DFT results

Calculations on Pa2IrAs (space group R-3m, no. 166) with r2SCAN yield a net magnetization of 0.0 Bohr magnetons per atom.

With r2SCAN+rVV10, we obtain for Cs2MgI2Cl4 (space group P4/mmm, no. 123) a net magnetization of 0.0 Bohr magnetons per atom.

With r2SCAN+rVV10, we obtain for TlS (thallium monosulfide) (space group R-3m, no. 166) a net magnetization of 0.0 Bohr magnetons per atom.

With r2SCAN+D4, we obtain for AlI3 (space group C2/m) a net magnetization of 0.0 Bohr magnetons per atom.

Calculations on TbZrF7 (space group P2_1/m, no. 11) with PBE (remark: 4f moments left out) yield a net magnetization of 0.0 Bohr magnetons per atom.

Calculations on YTi2Te4 (space group C2/m) with r2SCAN yield a net magnetization of 0.0 Bohr magnetons per atom.

Calculations on Zr3ON3I (space group Cmcm, no. 63) with r2SCAN yield a net magnetization of 0.0 Bohr magnetons per atom.

With r2SCAN+U, we obtain for FeMoTeO6 (space group P21212) a net magnetization of 0.0 Bohr magnetons per atom.

With HSE06, we obtain for BaSrCrF6 (space group Pmmm, no. 47) a net magnetization of 0.0 Bohr magnetons per atom.

With r2SCAN+rVV10, we obtain for SrScF5 (space group Cmcm) a net magnetization of 0.0 Bohr magnetons per atom.

With r2SCAN+rVV10, we obtain for La2(CN2)3 (space group R-3c, no. 167) a net magnetization of 0.0 Bohr magnetons per atom.

Calculations on Rb2Cd5Sn3 (space group I4/mmm, no. 139) with r2SCAN yield a net magnetization of 0.0 Bohr magnetons per atom.

With HSE06, we obtain for ThCN (space group C2/m, no. 12) a net magnetization of 0.0 Bohr magnetons per atom.

Calculations on Cs7Th6ICl30 (space group R-3) with r2SCAN+rVV10 yield a net magnetization of 0.0 Bohr magnetons per atom.

With PBE, we obtain for Ba3Hf3O6(BO3)2 (space group P-62m, no. 189) a net magnetization of 0.0 Bohr magnetons per atom.

Calculations on Hf2N2S (space group P63/mmc) with r2SCAN yield a net magnetization of 0.0 Bohr magnetons per atom.